First-principles data

tetragonal Co4Ni (I4/m) was studied in PBEsol, where its V/N equals 10.4 Å^3/atom.

Within HSE06, rhombohedral HgInPTe (R3m) is found to have a V/N of 30.0 Å^3/atom.